Computed values

Crystal, System, Method, Remark, Result
bare W(110), "tetrakis(dimethylamido)hafnium adsorbed on a full inhibitor layer of phenylphosphonic acid (bound by PhPO3H2 → PC6H6O3* + ½ H2; 2.0 per nm²), less one molecule per cell,, 1.48 nm² cell", transition-state theory on rev-vdW-DF2//r2SCAN+rVV10, not checked against measurements; with estimated vibrations, "Arrhenius activation energy Ea,des for desorption of the intact molecule, T = 250 °C 2.06 eV; log10 k_des (k_des in s⁻¹) for desorption of the intact molecule at 150 °C -0.9; log10 k_des (k_des in s⁻¹) for desorption of the intact molecule at 250 °C 3.8; log10 k_des (k_des in s⁻¹) for desorption of the intact molecule at 350 °C 7.0"
amorphous HfO2 with 6.7 OH/nm², "1-octanethiol adsorbed, 2.39 nm² supercell", transition-state theory on optB88-vdW//r2SCAN+rVV10, not checked against measurements; one patch of a glass that a learned potential made, "Arrhenius activation energy Ea,des for desorption of the intact molecule, T = 250 °C 1.56 eV; log10 k_des (k_des in s⁻¹) for desorption of the intact molecule at 150 °C 0.9; log10 k_des (k_des in s⁻¹) for desorption of the intact molecule at 250 °C 4.5; log10 k_des (k_des in s⁻¹) for desorption of the intact molecule at 350 °C 6.9; log10 k_des (k_des in s⁻¹) for desorption of the intact molecule at 450 °C 8.6"
α-cristobalite SiO2(101) with 4.9 single silanols per nm², "(cyclopentadienyl)tris(dimethylamido)hafnium adsorbed, 1.63 nm² cell", transition-state theory on r2SCAN+rVV10, not checked against measurements, "Arrhenius activation energy Ea,des for desorption of the intact molecule, T = 250 °C 1.05 eV; base-10 logarithm of the Arrhenius A factor for non-dissociative desorption in s⁻¹ at 250 °C 19.7; log10 k_des (k_des in s⁻¹) for desorption of the intact molecule at 150 °C 7.2; log10 k_des (k_des in s⁻¹) for desorption of the intact molecule at 250 °C 9.6; log10 k_des (k_des in s⁻¹) for desorption of the intact molecule at 350 °C 11.2; log10 k_des (k_des in s⁻¹) for desorption of the intact molecule at 450 °C 12.3"
clean (0001) facet of Ru, "bis(ethylcyclopentadienyl)ruthenium adsorbed on a full inhibitor layer of 1,3-diisopropylimidazol-2-ylidene (bound by IiPr → C9H15N2* + ½ H2; 1.9 per nm²), less one molecule per cell,, 1.57 nm² supercell", transition-state theory on optB88-vdW//r2SCAN+rVV10, not checked against measurements; with estimated vibrations, "Arrhenius activation energy Ea,des for desorption of the intact molecule, T = 250 °C 1.06 eV; log10 k_des (k_des in s⁻¹) for desorption of the intact molecule at 150 °C 5.9; log10 k_des (k_des in s⁻¹) for desorption of the intact molecule at 250 °C 8.3; log10 k_des (k_des in s⁻¹) for desorption of the intact molecule at 350 °C 9.9"
"O-covered TiN(111) (1 ML O in the sites the next N layer would occupy), 1/3 of the O carrying H", "methoxo(methyl)bis(methylcyclopentadienyl)hafnium adsorbed, 1.62 nm² supercell", transition-state theory on r2SCAN+rVV10, not checked against measurements, "Arrhenius activation energy Ea,des for desorption of the intact molecule, T = 250 °C 1.21 eV; base-10 logarithm of the Arrhenius A factor for non-dissociative desorption in s⁻¹ at 250 °C 19.9; log10 k_des (k_des in s⁻¹) for desorption of the intact molecule at 150 °C 5.5; log10 k_des (k_des in s⁻¹) for desorption of the intact molecule at 250 °C 8.3; log10 k_des (k_des in s⁻¹) for desorption of the intact molecule at 350 °C 10.1; log10 k_des (k_des in s⁻¹) for desorption of the intact molecule at 450 °C 11.4"
clean (110) facet of Mo, "MoCl5 adsorbed on a full inhibitor layer of octylphosphonic acid (bound by OctPO3H2 → PC8H18O3* + ½ H2; 5.9 per nm²), 1.54 nm² supercell", transition-state theory on rev-vdW-DF2//r2SCAN+rVV10, "not checked against measurements; the adsorbed precursor is ionized, so this holds only at about one per cell; with estimated vibrations", "Arrhenius activation energy Ea,des for desorption of the intact molecule, T = 400 °C 0.91 eV; log10 k_des (k_des in s⁻¹) for desorption of the intact molecule at 250 °C 8.1; log10 k_des (k_des in s⁻¹) for desorption of the intact molecule at 400 °C 10.1; log10 k_des (k_des in s⁻¹) for desorption of the intact molecule at 550 °C 11.3"
"disordered RuO2 layer on Ru(0001), with 3.8 OH per nm² (a model of ruthenium's native oxide)", "trimethylaluminium adsorbed, 1.57 nm² cell", transition-state theory on rev-vdW-DF2//r2SCAN+rVV10, "not checked against measurements; a lower, reacted state exists; includes a change of the surface's moments; includes a rearrangement of the surface; its electronic state is in doubt; one patch of a glass that a learned potential made", "Arrhenius activation energy Ea,des for desorption of the intact molecule, T = 250 °C 1.60 eV; log10 k_des (k_des in s⁻¹) for desorption of the intact molecule at 150 °C 0.7; log10 k_des (k_des in s⁻¹) for desorption of the intact molecule at 250 °C 4.4; log10 k_des (k_des in s⁻¹) for desorption of the intact molecule at 350 °C 6.9; log10 k_des (k_des in s⁻¹) for desorption of the intact molecule at 450 °C 8.6"
"distorted cubic TaN(100), bare", "HfCl4 adsorbed on a full inhibitor layer of (dimethylamino)trimethylsilane (bound by SiMe3(NMe2) → SiC5H14N* + ½ H2; 1.9 per nm²), 1.54 nm² supercell", transition-state theory on r2SCAN+rVV10, not checked against measurements; its electronic state is in doubt; the ideal slab's distortion is peculiar to this cell; with estimated vibrations, "Arrhenius activation energy Ea,des for desorption of the intact molecule, T = 250 °C 2.66 eV; base-10 logarithm of the Arrhenius A factor for non-dissociative desorption in s⁻¹ at 250 °C 18.0; log10 k_des (k_des in s⁻¹) for desorption of the intact molecule at 150 °C -13.7; log10 k_des (k_des in s⁻¹) for desorption of the intact molecule at 250 °C -7.6; log10 k_des (k_des in s⁻¹) for desorption of the intact molecule at 350 °C -3.5"
Si(100)-2×1 fully covered by H–Si–Si–NH2 dimers with the same orientation along the row, "MoCl5 adsorbed, 1.18 nm² supercell", transition-state theory on r2SCAN+rVV10, not checked against measurements; includes a rearrangement of the surface; the adsorbed molecule has a nearly broken bond, "Arrhenius activation energy Ea,des for desorption of the intact molecule, T = 250 °C 2.11 eV; base-10 logarithm of the Arrhenius A factor for non-dissociative desorption in s⁻¹ at 250 °C 17.8; log10 k_des (k_des in s⁻¹) for desorption of the intact molecule at 150 °C -7.3; log10 k_des (k_des in s⁻¹) for desorption of the intact molecule at 250 °C -2.5; log10 k_des (k_des in s⁻¹) for desorption of the intact molecule at 350 °C 0.7; log10 k_des (k_des in s⁻¹) for desorption of the intact molecule at 450 °C 3.1"
amorphous Al2O3 with 7.2 F per nm², "tricarbonyl(2,3-dimethylbutadiene)ruthenium adsorbed, 1.11 nm² cell", transition-state theory on rev-vdW-DF2//r2SCAN+rVV10, not checked against measurements; one patch of a glass that a learned potential made; the slab has a lower form, "Arrhenius activation energy Ea,des for desorption of the intact molecule, T = 250 °C 0.95 eV; log10 k_des (k_des in s⁻¹) for desorption of the intact molecule at 150 °C 7.2; log10 k_des (k_des in s⁻¹) for desorption of the intact molecule at 250 °C 9.4; log10 k_des (k_des in s⁻¹) for desorption of the intact molecule at 350 °C 10.9; log10 k_des (k_des in s⁻¹) for desorption of the intact molecule at 450 °C 11.9"
"β-Si3N4(0001) surface with OH and NH densities of 6.0 and 6.0 nm⁻², respectively", "bis(ethylbenzene)molybdenum adsorbed, 1.50 nm² supercell", transition-state theory on ωB97M-V//r2SCAN+rVV10, not checked against measurements; the slab has a lower form, "Arrhenius activation energy Ea,des for desorption of the intact molecule, T = 250 °C 0.91 eV; log10 k_des (k_des in s⁻¹) for desorption of the intact molecule at 150 °C 7.3; log10 k_des (k_des in s⁻¹) for desorption of the intact molecule at 250 °C 9.4; log10 k_des (k_des in s⁻¹) for desorption of the intact molecule at 350 °C 10.8; log10 k_des (k_des in s⁻¹) for desorption of the intact molecule at 450 °C 11.8"